Task: estimate the PBEsol+D3 result for Cd1 Li3 Rb3 S6 Zn2 (F222, no. 22) (remark: doubtful).
Answer: harmonic mean of the directional hole effective masses 1.651 m0

Q: What does DFT (r2SCAN) give for Bi2 O2 Sr2 Te3 (C2/m, no. 12) (remark: doubtful)?
A: The harmonic mean of the directional hole effective masses is 0.277 m0.

Q: What does DFT-PBEsol give for Cu2 Hg1 S3 Si1 Te1 (Cm, no. 8) (remark: doubtful: the gap is so narrow that the bands may be inverted)?
A: The harmonic mean of the directional hole effective masses is 0.665 m0.

Q: What does EV93 give for In1 Se2 Y1 (R3m, no. 160)?
A: The harmonic mean of the directional hole effective masses is 0.269 m0.